Simulation summary

Compound & Symmetry & Method & Remark & E_form [eV atom⁻¹] \\
\hline
W2S3I2Br2 & P1 & r2SCAN+rVV10 & - & -0.39 \\
ordered Ta0.25Nb0.75P2 & P1, no. 1 & GAM & doubtful: it relaxed to a cell whose proportions differ from the given one's by over 8% & -0.38 \\
MgMn2GeO6 & R3 & PBEsol & - & -1.97 \\
Rh2Ni3 & I4/mmm & PET-OMat-S (machine-learned potential) & - & 0.05 \\
SnGe5SeTe5 & Cm, no. 8 & LDA & doubtful: it includes the strain energy of another functional's geometry & -0.12 \\
rubidium thallium tantalum selenide (RbTl2TaSe4) & I-42m, no. 121 & rVV10 & doubtful: it includes the strain energy of another functional's geometry & -0.76 \\
intermetallic MnCo & Pm-3m, no. 221 & SevenNet-0 (machine-learned potential) & - & 0.00 \\
nickel palladium indium antimonide (NiPd3InSb) & P3m1, no. 156 & SCAN & doubtful: it includes the strain energy of another functional's geometry & -0.32 \\
AgTeS2 & Pmn21, no. 31 & PBEsol & - & 0.01 \\
intermetallic RhCo3Ag3Cu & P-4m2, no. 115 & PBEsol & - & 0.35 \\
intermetallic Zr2PdNi3Al2 & P3m1, no. 156 & r2SCAN & - & -0.69 \\
SrB2S4 & I4/m & HSE06 & - & -0.99 \\